Q: What does RPBE give for N_i at the pure edge dislocation, b = (1/2)⟨111⟩, in iron (Fe) (Im-3m, No. 229) (b = 1/2⟨111⟩, ξ ∥ ⟨112⟩, (110) glide plane, defect repeated periodically every 7.0 Å along the line) (remark: functionals differ widely in iron)?
A: The local magnetic moment of N in the bulk host (Hirshfeld partitioning) is 0.04 Bohr magnetons.